Task: estimate the r²SCAN+U result for MnF3 (Fmmm).
Answer: crystal density 3.05 g cm⁻³ and energy relative to the most stable decomposition products 136 meV/atom
When MnF3 (triclinic, distorted rhombohedral, P-1) is measured, the density is 3.66 g/cm³ (powder, X-ray diffraction).

Q: What does r²SCAN+U give for TiMnLa2O6 (P2_1/c)?
A: The crystal density is 6.19 g cm⁻³ and the energy relative to the most stable decomposition products is -24 meV/atom.

Task: estimate the GGA-PBE result for LiIr2Al (Fm-3m).
Answer: crystal density 13.37 g cm⁻³, energy relative to the most stable decomposition products 57 meV/atom, cohesive energy 5.46 eV atom⁻¹ and N(EF) 0.74 per eV per atom

Task: estimate the r²SCAN result for Ni2ZnO4 (I4_1/amd).
Answer: crystal density 5.98 g cm⁻³, energy relative to the most stable decomposition products -32 meV/atom, cohesive energy 4.44 eV atom⁻¹ and N(EF) 0.10 per eV per atom